First-principles data

* surface-bound AlCl₂ on aluminum-terminated Ni₂Al₃(101̄1): r2SCAN+rVV10//rev-vdW-DF2 (remark: the same calculation in rev-vdW-DF2 missed its lab check) formation energy, ΔE_form, using solid Al, HCl gas and H₂ gas as references -3.41 eV
* migration of the P atom deeper into PtSi at its Si-terminated (011) surface, b < a < c, 1.3 P/nm², surface to ≤ 2.37 Å subsurface, most stable sites: rev-vdW-DF2 + harmonic transition-state theory (remark: not checked against measurements; the saddle leads to a state with a displaced host atom) common logarithm of the first-order rate constant (s⁻¹) at 200 °C -16.5, common logarithm of the first-order rate constant (s⁻¹) at 300 °C -11.4, common logarithm of the first-order rate constant (s⁻¹) at 400 °C -7.9
* low-cristobalite SiO₂ (101) facet terminated by single silanols at 4.9/nm², C atom (in C10H15Sr; bonded to 3 C and Sr; one of 5 alike) of reacted Sr(C5Me5)2 (split into C10H15Sr (on O) and C10H16 (with H from the slab, with no bond to the surface)), at a coverage of 0.61/nm²: r2SCAN ΔSCF on r2SCAN+rVV10 geometries (remark: not checked against measurements; other products may be lower) core-level C 1s binding-energy shift (relative to C bonded to 3 C and Sr in gaseous Sr(C5Me5)2) -0.26 eV, initial-state part of the C 1s shift (relative to C bonded to 3 C and Sr in gaseous Sr(C5Me5)2) 0.21 eV, final-state (screening) part of the C 1s shift (relative to C bonded to 3 C and Sr in gaseous Sr(C5Me5)2) -0.47 eV
* Si₂ON₂ (disilicon dinitride oxide) (Cmc2₁), In_Si defect: DD-RSH-CAM (remark: a lower state may be missing; the host's gap may be too wide; this method missed its lab check) trap depth E_c − E_t (−3/−1) 1.29 eV
* ordered Hf₀.₅Zr₀.₅O₂ (Pc), F_O–Y_Hf center, polar orthorhombic phase, Hf and Zr in alternate (001) planes, charge +1, spin 1/2, on the O site with 2 Hf and 1 Zr at a mean 2.11 Å, about C1 symmetry, nucleus: Zr with 7 O at 2.05 to 2.24 Å, 2.17 Å from the atom with the most spin: DFT-HSE06 (remark: a lower, rearranged state exists; the isotropic part lacks core polarization) ⁹¹Zr anisotropic hyperfine coupling constant b (A∥ = a + 2b) -0.62 MHz
* HfC (hafnium monocarbide) (Fm3̄m), Sn_C defect: optB86b-vdW on r2SCAN geometries (remark: not checked against measurements) Sn impurity formation energy, referenced to bulk Sn and diamond 6.67 eV
* tetragonal rutile stannic oxide, Ta_Sn–Zn_Sn center, charge 0, spin 1/2, about Cs symmetry, nucleus: Sn with 6 O at 2.03 to 2.09 Å, 4.82 Å from the atom with the most spin, mean of 2 alike: DD-PBE0 on HSE06 geometries (remark: the isotropic part lacks core polarization) isotropic component of the tin-119 hyperfine tensor 13.0 MHz, anisotropic part (A∥ − a)/2 of the ¹¹⁹Sn hyperfine interaction -0.86 MHz
* Al2SiO5 on GaN(0001), Ga dangling bond (backed by three N) with added OH (charge 0; 0.2 Å into the amorphous Al2SiO5 from the interface at the Ga face (0001) of GaN; nearest its centre are O at 0.6 Å, H at 1.0 Å and Ga at 1.4 Å) in a stack: PBEsol on HSE06 geometries (remark: atoms' shifts narrowly missed their lab check; one small model of the interface) initial-state Ga 2p XPS shift produced by the defect at a single atomic site 4.5 Å from its center 0.14 eV
* electron-induced heterolytic cleavage BCl₂(NiPr₂) → BCl(NiPr₂)⁺ + Cl⁻ in the gas phase: ωB97M-V//ωB97X-D3(BJ) (remark: not checked against measurements) E_th (thermochemical, 0 K) 7.33 eV
* Ir (iridium) (Fm3̄m), atomic C_ads on the (111) face, stepped (332) slab, no reconstruction, step type: B (close-packed, triangular microfacet), terrace width: 12.5 Å, coverage: 1 C per 8.1 Å of step, site: fcc hollow at step, Ir coordination: 2 edge + 1 terrace: DFT-PBEsol (remark: not checked against measurements; on a coarse k-mesh; may be a saddle) energy above the most favorable binding site at the step 0.26 eV
* NH₃* → NH₂* + H* on Ru(101̄5) precovered with 2.2 tmm nm⁻², 1.35 nm² cell, tmm: trimethylenemethane: harmonic transition-state theory on r2SCAN+rVV10//rev-vdW-DF2 (remark: the same calculation in rev-vdW-DF2 missed its lab check on clean surfaces' barriers; the layer has a lower arrangement that the search missed; counts from the reactant's rearranged layer; the top may be too high, as its layer is in a higher form than the reactant's; the search may have missed a lower arrangement of the layer; any barrier to entering the layer is left out) log10 γ (reaction probability per gas-phase collision with the surface, no blocking by the layer, 300 °C) -0.5
* ordered ZnSe₀.₂₅S₀.₇₅ (P4̄3m), Bi_Zn defect, alloy with ordered site occupancies: DD-RSH-CAM (remark: spin-orbit coupling matters here, and is left out) trap level E_t − E_v (+1/+2) 0.38 eV, trap depth E_c − E_t (+1/+2) 3.33 eV, trap level E_t − E_v (0/+1) 2.62 eV, trap depth E_c − E_t (0/+1) 1.08 eV, trap level E_t − E_v (−1/0) 3.22 eV, trap depth E_c − E_t (−1/0) 0.49 eV
* isolated In adatom at the B-type step (triangular microfacet) on Ag(111): DFT-PBEsol (remark: the same calculation in r2SCAN+rVV10 missed its lab check on metal adatoms) ΔE_ads at the bottom of the step, from the free atom (negative for exothermic adsorption) -3.206 eV
* amorphous InGaZnO4 with 6.9 OH per nm², band of the Ga-O stretch of OH bonded to Ga (mixed with the bend of OH bonded to two Zn; the lower in wavenumber of 2 such; one mode per cell) at the reacting site before the step O-HfCl3* + H2O → O-HfCl2(OH)* + HCl (earlier: HfCl4 binds at O-H and loses Cl as HCl), 1.2 nm² cell: DFT-PBEsol (remark: not checked against measurements; one small patch, and a learned potential made the glass; other bonds also changed, which the equation doesn't show; rough, from few k-points) IR intensity per cell summed over both in-plane directions 220 km/mol
* interstitial H near the interface of amorphous La2O3 on amorphous HfO2, 3.8 Å into the amorphous HfO2 from interface 1, bonded to 1 O at charge +1, bonded to 2 Hf + 2 La at charge -1: DFT-HSE06 (remark: one site in one model; one charge is only metastable; its depth differs with its charge; this method missed its lab check; includes rebonding) charge transition level above the a-La₂O₃ VBM for 0 → +1, at the fixed geometry of the initial charge state 0.59 eV, Franck-Condon relaxation energy in charge state +1 after the vertical transition from 0 4.37 eV, mass-weighted displacement ΔQ between charge states +1 and 0 15.5 amu^½ Å
* InAs (F-43m), in tension along [210], other stresses relaxed: DFT-r2SCAN transverse strain perpendicular to the loading direction and to [001] at 15% tensile strain -0.6 %, transverse strain perpendicular to the loading direction and to [001] at 17.5% tensile strain -0.3 %, transverse strain perpendicular to the loading direction and to [001] at 20% tensile strain 0.0 %, transverse strain perpendicular to the loading direction and to [001] at 22.5% tensile strain 0.3 %, transverse strain perpendicular to the loading direction and to [001] at 24% tensile strain 0.6 %, transverse strain perpendicular to the loading direction and to [001] at 25% tensile strain 0.7 %